Computed values

We ran HSE06 on ZrTiGe2O8 (I-4) (-1.2% biaxial strain in the (001) plane) (remark: doubtful) and found that its hole conductivity effective mass (directional harmonic mean) is 1.555 m0. When BaTa$_3$O$_8$ (P2$_1$/m, #11) is calculated with PBEsol, the atomic volume is 15.1 Å³ per atom.